Simulation summary

[r2SCAN+rVV10] Ru(0001) with 4.0 Cl per nm² on its terrace, etch step *RuO2Cl + *Cl → RuO2Cl2(g) (the Ru is an adatom, and takes Cl from the terrace), 1.01 nm² cell: Bader charge of the reacting Cl at the TS = -0.51 e
[r2SCAN+rVV10] bare Mo(110), reaction MoOCl4 → MoOCl3* + Cl* at a full inhibitor layer of acetylacetone (enol) (bound by Hacac → C5H7O2* + ½ H2; 3.3 per nm²), 1.54 nm² cell (remark: an unconfirmed saddle): net Bader charge of the reacting Cl atom at the TS = -0.64 e
[r2SCAN+rVV10] Rh(111) with 6.0×10¹⁴ Cl/cm² on its terrace, etch step *RhCl2 + *Cl → RhCl3(g) (the Rh is an adatom, and takes Cl from the terrace), 0.99 nm² surface cell (remark: its electronic state is in doubt; r2SCAN+rVV10's magnetism here may be an artefact): Bader charge of the reacting Cl at the TS = -0.43 e
[r2SCAN+rVV10] W(110) with 5.3×10¹⁴ Cl/cm² on its terrace, etch step *WO2Cl + *Cl → WO2Cl2(g) (the W is an adatom, and takes Cl from the terrace), 1.13 nm² surface cell: Bader charge of the reacting Cl at the TS = -0.60 e